DFT results

When brittle cleavage along a (0001) sheet of Y solutes occupying Ru lattice sites in Ru (ruthenium metal) in P63/mmc (3.95 Y per nm² or 1 per 4 primitive cells of the plane, neutral cell, cut between atomic planes 2.13 Å apart) is calculated with PBEsol on rescaled r2SCAN geometries (remark: not checked against measurements), the change in the rigid work of separation per Y atom (from the pure crystal's) is -1.43 eV, the peak traction (in rigid separation, estimated at r2SCAN's peak opening) is 34.7 GPa and the relative change in the peak traction (from the pure crystal's, estimated at r2SCAN's peak opening) is -17.6 %.